zinc-blende GaP (F-43m), vacancy of P, charge -2, spin 1/2, about C2 symmetry, nucleus: P with 4 Ga at 2.35 to 2.56 Å, 2.56 Å from the atom with the most spin, mean of 2 alike; HSE (remark: this charge is never the stable one; the isotropic part lacks core polarization); ³¹P principal hyperfine coupling constant (smallest in magnitude): 240 MHz; ³¹P hyperfine parameter Ayy (principal value of intermediate magnitude): 246 MHz; largest-magnitude principal value of the ³¹P hyperfine tensor: 279 MHz
cubic indium phosphide (F-43m, #216), point defect Inᵢ, charge +2, spin 1/2, about Td symmetry, nucleus: P with 4 In at 2.54 to 2.57 Å, 6.46 Å from the atom with the most spin, mean of 12 alike; HSE (remark: the isotropic part lacks core polarization); ³¹P principal hyperfine coupling constant (smallest in magnitude): 12.2 MHz; ³¹P hyperfine parameter Ayy (principal value of intermediate magnitude): 12.5 MHz; largest-magnitude principal value of the ³¹P hyperfine tensor: 23.4 MHz